Computed values

When tantalum niobium boride (TaNbB₄) [Pmmm] (compare: mixture) is calculated with PBE against the same mixture, the E(compound) − E(competing-phase mixture) in DFT-PBE is 19 meV per atom.

When the Ba-Sn compound BaSn₃ [P6₃/mmc] (compare: mixture) is calculated with PBE against the same mixture, the E(compound) − E(competing-phase mixture) in DFT-PBE is -25 meV per atom.

We ran PBE against the same mixture on NiHg [Pm-3m] (compare: mixture) and found that its E(compound) − E(competing-phase mixture) in DFT-PBE is 206 meV per atom.

When lithium nickel fluoride (Li₂NiF₄) [I4/mmm] (compare: mixture) is calculated with PBE against the same mixture, the E(compound) − E(competing-phase mixture) in DFT-PBE is 23 meV per atom.

We ran PBE against the same mixture on beta-Ni₃Sb (compare: mixture) and found that its E(compound) − E(competing-phase mixture) in DFT-PBE is 41 meV per atom.

We ran PBE against the same mixture on LiPtAl2 [Fm-3m] (compare: mixture) and found that its E(compound) − E(competing-phase mixture) in DFT-PBE is -19 meV per atom.

When Ni3CdInS2 [R-3m] (compare: mixture) is calculated with PBE against the same mixture, the E(compound) − E(competing-phase mixture) in DFT-PBE is 6 meV per atom.

We ran PBE against the same mixture on technetium aluminum silicide (Tc₂AlSi₂) [I4/mmm] (compare: mixture) and found that its E(compound) − E(competing-phase mixture) in DFT-PBE is 2 meV per atom.

We ran PBE against the same mixture on the Sr-Zn-Al compound SrZn₄Al [Cmmm] (compare: mixture) and found that its E(compound) − E(competing-phase mixture) in DFT-PBE is 17 meV per atom.

We ran PBE against the same mixture on C49 TiGe₂ (compare: mixture) and found that its E(compound) − E(competing-phase mixture) in DFT-PBE is 3 meV per atom.